## ordered GeS₀.₅Te₀.₅ (Cm), (010)-oriented surface, 8.0 Å film
HSE06@PBE results
calculated direct band gap: 1.298 eV

## hP12-WB2 (P63/mmc), neutral B vacancy (site 2 of 3), 48-atom cell
r²SCAN+rVV10 results
density of states within about 0.4 eV of the Fermi energy: 0.267 states/eV per atom

## HfZr₂TaS₈, V_Zr⁰ center (site 1 of 2) in a sheet, 24-atom cell
PBEsol results
workfunction: 6.49 eV

## diplatinum silicide (Pt₂Si) (I4/mmm), (100)-oriented surface, 11.9 Å film
PBEsol results
density of states within about 0.2 eV of the Fermi energy: 0.390 states/eV per atom

## FeCo3Ni4B4 (Amm2)
PBEsol results
E_form: -0.32 eV per atom

## Hf₃Nb₂C₅ (C2/m), N_C center (site 3 of 3), 1 in 15
r2SCAN results
a-axis lattice constant: 5.594 Å
unit-cell edge length b: 3.230 Å
c: 13.33 Å
average distance from the dopant site to its 6 nearest neighbors: 2.317 Å
change in average atomic volume: -0.210 %

## Ca₃S₂Se (P6̄m2), (112̄0)-oriented surface, 6.0 Å film
r2SCAN results
γ_surf: 0.91 J/m2

## Ti₃CoNi₄Si₄ (Pm)
PBEsol results
a-axis lattice constant: 5.906 Å
unit-cell edge length b: 3.602 Å
c: 6.947 Å

## Hg₂ZnTe₃ (Imm2), (010)-oriented surface, 20.6 Å film
PBEsol results
electron affinity χ: 4.60 eV

## TaNbO5 (P-1)
PBEsol results
calculated density: 7.003 g/cm3
average nearest-neighbor distance: 1.878 Å
a-axis lattice constant: 4.877 Å
unit-cell edge length b: 5.535 Å
c: 6.846 Å
mean interatomic distance between niobium and its 6 nearest neighbouring atoms: 2.004 Å

## rock-salt indium nitride (Fm3̄m), (001)-oriented surface, 13.9 Å film
PBE results
remark: doubtful
density of states within about 0.2 eV of the Fermi energy: 0.049 states/eV per atom

## ThBiSe (P4/nmm)
PBEsol results
E_form: -1.13 eV per atom

## WMoGeSi₃ (P2₁/m), V_Si⁰ center (next to 2 Ge, 2 Mo, 3 Si and 3 W), 24-atom cell
PBE results
mean outward displacement of first-shell atoms from the defect site: -0.032 Å
maximum displacement of a host atom from its unrelaxed position: 0.147 Å

## AuCu₃Sn₄ (P3̄m1)
PBE results
V/N: 20.4 Å³/atom

## MgCdSTe (R3m), (112̄0)-oriented surface, 6.5 Å film
LDA results
γ_surf: 0.49 J/m2

## marcasite-type osmium diantimonide, Si_Sb center, 1 in 16
PBE results
a-axis lattice constant: 5.991 Å
unit-cell edge length b: 6.722 Å
c: 3.232 Å
average distance from the dopant site to its 6 nearest neighbors: 2.798 Å
change in average atomic volume: -1.516 %

## BiSbTe₃ (P2₁/m), isolated sheet, 1 layer
PBE+D3(BJ) results
VBM depth below vacuum: 5.11 eV

## La₈O₄Se₃S₅ (P1)
r²SCAN+rVV10 results
remark: doubtful: it includes the strain energy of another functional's geometry
alloy formation enthalpy from the P21/c parent compounds La₂OSe₂ and La₂OS₂: 9.802 meV/atom

## PtTe2 (P-3m1)
PET-OMat-S (machine-learned potential) results
E_form: -0.43 eV per atom
experiment: formation enthalpy -14 kcal/mol (298 K)

## Fe₃Sn (Fm3̄m)
MACE-MPA-0 (machine-learned potential) results
polycrystalline shear modulus in the Voigt-Reuss-Hill approximation: 50.45 GPa
Young's modulus E in the Hill approximation: 137.0 GPa
elastic stiffness constant C11: 191.0 GPa
elastic stiffness constant C12: 146.0 GPa
elastic stiffness constant C44: 85.91 GPa
Poisson's ratio (Voigt–Reuss–Hill average): 0.358

## FeCo3PtNi3 (P4mm)
EAM (force field) results
V/N: 11.3 Å³/atom

## Si₂CGe (P3m1), B_C center (site 2 of 2), 25% B
LDA results
density of states within about 0.4 eV of the Fermi energy: 0.158 states/eV per atom

## Cu₂Ag₂In₃Sn (Pmm2)
PBEsol results
density of states within about 0.4 eV of the Fermi energy: 0.335 states/eV per atom

## Ta₅NbN₆ (P6̄2m), (101̄0)-oriented surface, 13.5 Å film
PBEsol results
density of states within about 0.2 eV of the Fermi energy: 0.372 states/eV per atom

## ordered Mg₀.₅Zn₀.₅O, (010)-oriented film, about 11 Å thick ({10-10} on the underlying hexagonal axes)
PW91 results
electron affinity χ: 3.52 eV

## vacancy-ordered double perovskite cesium hexachloroplumbate(IV), (110)-oriented surface, 7.7 Å film
PBEsol results
remark: doubtful: it includes the strain energy of another functional's geometry
γ_surf: 0.08 J/m2

## KAgO₂ (Cmcm)
HSE06 results
remark: doubtful
calculated largest spacing between adjacent energy levels near the Fermi level: 2.656 eV

## CaCl2 (Fm-3m)
HSE06@PBE results
calculated direct band gap: 6.434 eV
experiment: CaCl2 (Pnnm): band gap 10.5 eV (single crystal, XPS and quantum yield)

## GaAl2As2P (P3m1), neutral P-on-Ga antisite, 24-atom cell, from the pure elements
optB88-vdW results
remark: doubtful: it includes the strain energy of another functional's geometry
formation energy E_f: 2.42 eV

## AgAuIn2O4 (P-6m2), (11-20) surface, 4.9 Å film
PBEsol results
VBM depth below vacuum: 4.70 eV

## molybdenum trioxide (MoO₃) (P6/mmm)
r²SCANh results
calculated band-gap energy: 0.77 eV
experiment: MoO3 (Pnma): band gap 3.1 eV (n-type)

## ordered Mg₀.₂Zn₀.₈O (I4̄), (100)-oriented surface, 14.4 Å film
PBEsol results
average nearest-neighbor distance: 1.938 Å
film thickness measured between the outermost atomic centers: 13.53 Å
minimum interatomic distance: 1.874 Å